Calculated properties

Compound, Symmetry, Case, Method, Remark, Result
GaSBr, Pmmn, -, r2SCAN, doubtful, electron effective mass m* 0.67 m_0
IrCuAl2, P3m1, -, PBEsol, -, "basal-plane ρλ 8.938 10⁻¹⁶ Ω m²; bulk resistivity × MFP, c direction 9.106 10⁻¹⁶ Ω m²"
BaSnZr2O6, "Pmm2, No. 25", ε_biax = -0.5% in the (001) plane, r2SCAN, -, atomic volume 14.7 Å³ per atom
KNaNiF4, "Fmm2, No. 42", at p = 5 GPa, PBE, -, distance from nickel to the furthest atom in its first coordination sphere 2.045 angstrom; volume change -7.673 %